Simulation summary

- V₂Zr₂C₃ [C2/m, No. 12], temperature: 300: Boltzmann equation in PET-MAD, on a structure that the potential relaxed and DFT didn't (remark: without scattering by electrons; metallic, and in good metals electrons carry most of the heat; the lattice part leaves out scattering by electrons, so may be too high) average lattice thermal conductivity at 300 K from the Boltzmann transport equation with a machine-learned potential 26.99 W/m-K, highest principal lattice thermal conductivity at 300 K from the Peierls–Boltzmann equation with a machine-learned force field 36.52 W/m-K, lattice thermal conductivity along the least conductive direction at 300 K (BTE, machine-learned potential) 20.97 W/m-K, κph anisotropy ratio (max/min, 300 K, MLFF + BTE) 1.74, κL,avg (300 K, isotopically pure, BTE, MLIP) 30.76 W/m-K, 300 K lattice thermal conductivity (LTC) along a from the Peierls–Boltzmann equation using a machine-learned potential 23.48 W/m-K
- Cu₅O₁₀As₂ [P1̄, No. 2], temperature: 300: Boltzmann equation in PET-OMat, on a structure that the potential relaxed and DFT didn't (remark: without scattering by spins) average lattice thermal conductivity at 300 K from the Boltzmann transport equation with a machine-learned potential 2.67 W/m-K, highest principal lattice thermal conductivity at 300 K from the Peierls–Boltzmann equation with a machine-learned force field 4.15 W/m-K, lattice thermal conductivity along the least conductive direction at 300 K (BTE, machine-learned potential) 1.23 W/m-K, κph anisotropy ratio (max/min, 300 K, MLFF + BTE) 3.38, κL,avg (300 K, isotopically pure, BTE, MLIP) 2.67 W/m-K, 300 K lattice thermal conductivity (LTC) along a from the Peierls–Boltzmann equation using a machine-learned potential 3.43 W/m-K